Ni2CuSn (Fm-3m), +3% uniaxial strain along [110], other dimensions held by optB88-vdW -> density of states within about 0.2 eV of the Fermi level 0.598 states/eV per atom, mean Fermi velocity 5.702 10⁵ m/s, energy relative to the unstrained cell 8.982 meV/atom, uniaxial stress, positive in tension 6.366 GPa